crystal  symmetry  theory  remark  result
BaSr2As2  P-3m1  r2SCAN+rVV10 shifted to the HSE06 gap  -  refractive index at 589 nm (across c) 3.08; refractive index at 589 nm (along c) 3.07
tetragonal MnFeSe2  P-4m2  r2SCAN+rVV10  -  largest spin moment within a sphere 3.78 μB
HoWB4  Pbam  DFT (r2SCAN)  4f levels left out  energy above hull 0.0 meV/atom; density 10.35 g/cm³; formation energy with spin-orbit coupling -0.650 eV/atom
rhombohedral Mg2TlIn  R-3m  DFT (r2SCAN)  -  colour CIELAB (L*) 86; colour CIELAB (a*) 1; colour CIELAB (b*) -9; colour CIELAB (C*) 9
YCuGa  P63/mmc  DFT (r2SCAN)  -  mean Bader basin volume (Y) 15.7 Å³; mean Bader basin volume (Cu) 19.5 Å³; mean Bader basin volume (Ga) 22.2 Å³
monoclinic Tl2CeScTe4  P2/m  r2SCAN+rVV10  -  electron mass (along a) 0.58 m_e; electron mass (along b) 0.80 m_e; electron mass (normal to the ab plane) 38 m_e
SrCa3Pd  Amm2  DFT (r2SCAN)  -  absorption of a small sphere in water (400 to 700 nm) 60 μm²/μm³; absorption of a small sphere in water (700 to 1350 nm) 6.4 μm²/μm³
tetragonal ScZr2Cu  P4mm  DFT (r2SCAN)  -  states at the Fermi level 0.77 per eV per atom
tetragonal NaYbCu2F8  I422  r2SCAN+U  -  electrons per atom (filled shells, F 2p) 5.7; band centre from the valence band top (filled shells, F 2p) -3.00 eV
orthorhombic BiCrO4  Cmmm  r2SCAN+U  -  electron density of states mass 0.58 m_e; effective density of conduction states at 300 K 1.1e+19 per cm³; distance to the next conduction band of its spin 1.48 eV; hole mass 3.3 m_e; hole density of states mass 3.9 m_e; effective density of valence states at 300 K 1.9e+20 per cm³
orthorhombic LaN  Pmmn  DFT (r2SCAN)  -  field gradient Vzz (La) 0.98 ×10²¹ V/m²; field gradient's asymmetry (La) 0.12; quadrupole coupling size (La) 4.90 MHz; highest NQR line (La) 1.05 MHz; field gradient Vzz (N) 0.23 ×10²¹ V/m²; field gradient's asymmetry (N) 0.33
KTlUBr6  P-31c  r2SCAN+U  -  hole mass (in the ab plane) 4.8 m_e
monoclinic LaY4Se5  C2/m  DFT (r2SCAN)  -  absorption of a small sphere in water (400 to 700 nm) 50 μm²/μm³; absorption of a small sphere in water (700 to 1350 nm) 6.8 μm²/μm³
trigonal YZnAlGe2  P3m1  DFT (r2SCAN)  -  states at the Fermi level 0.16 per eV per atom
Lu2MnSe4 spinel  -  r2SCAN+rVV10  -  gap slope with pressure -43.9 meV/GPa; calculated gap slope with log volume 2.76 eV; calculated least direct gap slope with log volume 2.76 eV; log moment slope with log volume 0.07; hydrostatic bulk modulus 62.8 GPa
orthorhombic Mg2AgZn  Pmmm  DFT (r2SCAN)  -  permittivity at 633 nm (ε1) -32; permittivity at 633 nm (ε2) 16
cubic Ba4Bi3MgO12  Im-3m  DFT (r2SCAN)  -  absorption of a small sphere in water (400 to 700 nm) 5.8 μm²/μm³; absorption of a small sphere in water (700 to 1350 nm) 3.2 μm²/μm³
orthorhombic AlTa3Te6  Pnma  r2SCAN+rVV10  -  volume 26.6 Å³ per atom
rhombohedral Ba2Sr2Zn3  R-3m  DFT (r2SCAN)  -  resistivity times mean free path along worst axis 25.1 ×10⁻¹⁶ Ω m²; spin polarisation of current -1 %
triclinic Mn3Fe5O12  P1  r2SCAN+U shifted to the HSE06 gap  -  refractive index at 589 nm (nearly perpendicular to the ab plane) 2.48; refractive index at 589 nm (at 15° from a) 2.57; refractive index at 589 nm (at 10° from b) 2.66
In  R-3m  DFT (r2SCAN)  -  permittivity at 633 nm (ε1) -24; permittivity at 633 nm (ε2) 36
Cs3KTe2  P-4m2  hybrid DFT (HSE06)  -  calculated least direct gap 2.65 eV; calculated band gap with spin-orbit coupling 2.41 eV; calculated least direct gap with spin-orbit coupling 2.47 eV
monoclinic C6H8Cl2CuN2  C2/m  r2SCAN+rVV10  -  quadrupole coupling size (Cu) 55.1 MHz; highest NQR line (Cu) 28.0 MHz
Ti4CuAu  P4/mmm  DFT (r2SCAN)  -  volume 16.1 Å³ per atom